Simulation summary

LaNiZn (space group P-62m), (21-30) face, nonmagnetic calculation; r²SCAN; surface formation energy 1.09 J/m2
O₂PbY₂ (space group I4/mmm), (1 0 3) face; r²SCAN; surface formation energy 0.80 J/m2
hexagonal Al₄C₄Si, (10-10) face; r2SCAN+rVV10; surface formation energy 2.02 J/m2
BaAu2O2 (space group I41/amd), (103) surface; r2SCAN+rVV10; surface formation energy 0.80 J/m2
Ti2AuN (space group Cmcm), (010) surface; r²SCAN; surface formation energy 1.68 J/m2
Au₃IrZr₂ (space group Amm2), (0 0 1) face; r²SCAN; surface formation energy 1.75 J/m2
NiAs-type NiBi (space group P63/mmc), (21-30) surface, no spin; r²SCAN; surface formation energy 0.71 J/m2
Fe₄MnSi₃ (space group Amm2), (0 0 1) face; r²SCAN; surface formation energy 2.03 J/m2